Simulation summary

Within r2SCAN on HSE06 geometries, Ti on Ga's site in zinc-blende GaAs (space group F-43m) (charge 0, spin 1/2, about D2d symmetry, nucleus: As with 4 Ga at 2.45 to 2.46 Å, 6.18 Å from the atom with the most spin, mean of 4 alike) is found to have an arsenic-75 quadrupolar coupling constant CQ of 2.53 MHz and a N↑ − N↓ in the atom's Voronoi cell of -0.003 electrons.
Sc single atom + V_Te(top) + V_Te(bottom), same column, in free-standing 1H-MoTe2 monolayer (TS for passing through the sheet) was studied in r2SCAN+rVV10, where its energy required to deform the sheet equals 2.41 eV.
solid Re(C9H18N)O3 (C9H18N has SMILES CC1(C)CCCC(C)(C)[N-]1) (molecular crystal, space group Pnma, 4 formula units per primitive cell) was studied in r2SCAN+rVV10//rev-vdW-DF2 (remark: the same calculation in rev-vdW-DF2 missed its lab check on differences between like compounds; melting and decomposition are ignored), where its log10 of the 25 °C saturation vapor pressure in Pa equals -3.9, its log10 of the 75 °C saturation vapor pressure in Pa equals -1.0, its log10 of the 125 °C saturation vapor pressure in Pa equals 1.1, its log10 of the 175 °C saturation vapor pressure in Pa equals 2.7 and its temperature giving 1 Torr saturation vapor pressure over the solid equals 428 K.
Randomly distributed substitutional Zr on W sites in W (space group Im-3m, #229) (defect-to-lattice-site ratio 12.0:100) was studied in PBEsol, where its closest Zr···Zr contact equals 2.77 Å, its shortest Zr–W distance equals 2.71 Å and its closest W···W contact equals 2.62 Å.
the reaction AlH(CH3)2* → Al(CH3)2* + H* on Al/Sc-terminated Al3Sc(111) precovered with 2.5 (MeCp) per nm² (simulation cell of 2.03 nm² in the surface plane) was studied in optB88-vdW//rev-vdW-DF2 (remark: this method puts whole depositions too far uphill; the surface itself rearranges; the layer rearranges into a higher form than its reference, and a lower one may exist; may include a further rebuilding of the surface), where its ΔE of reaction with adsorbates at infinite separation equals -0.11 eV.
Within r2SCAN with HSE06 band edges, a Ta_Al center in InAlP2 (space group P-4m2, #115) (Δμi = 0 for all elements, relative to the elemental phases) (remark: not checked against measurements) is found to have a formation energy for EF in the middle of the band gap of 2.27 eV and a lowest-formation-energy charge state at midgap of 1 e.
Within optB86b-vdW on r2SCAN geometries, a Sn_Ta center in TaN (space group P-62m, #189) (lowest-energy inequivalent site) (remark: not checked against measurements; may not be converged with the cell's size) is found to have a defect formation energy of dissolved Sn, chemical potentials fixed by bulk Sn and bulk Ta of 3.96 eV.
Within r2SCAN with HSE06 band edges, a Rh_Zn center in zincblende ZnSe is found to have a ZPL (e⁻ capture at q = +1) of 1.90 eV, a reorganization energy for electron capture by the q = +1 defect of 0.20 eV, a mean phonon energy Eph for capture of an electron by the +1 charge state of 24 meV, a lower limit of the Huang-Rhys parameter for electron capture at q = +1 of 8.5, a classical ΔEb for nonradiative electron capture at charge +1 of 3.63 eV and a photoluminescence linewidth at 300 K for recombination of a conduction-band electron with the defect in charge state +1 of 0.25 eV.